Computed values

[hybrid DFT (HSE06)] monoclinic HfO2 (space group P21/c), S on O's site next to Ta on Hf's site, charge 0, spin 1/2, on the O site with 3 Hf at a mean 2.08 Å, about C1 symmetry, nucleus: Hf with 7 O at 2.04 to 2.24 Å, 3.35 Å from the atom with the most spin: net unpaired spin inside the atomic Voronoi polyhedron = 0.010 electrons, s-orbital spin population in the atom's PAW sphere = 0.001 electrons, d-orbital spin population in the atom's PAW sphere = 0.009 electrons
[PBEsol on HSE06 geometries] 4H-silicon carbide (space group P63mc), vanadium at the Si position complexed with As at the Si position, 4H polytype, charge +1, spin 1/2, on the hexagonal site of Si and the quasi-cubic site of Si, about Cs symmetry, nucleus: V with 4 C at 1.94 to 2.02 Å, part of the defect and with the most spin: net unpaired spin inside the atomic Voronoi polyhedron = 0.892 electrons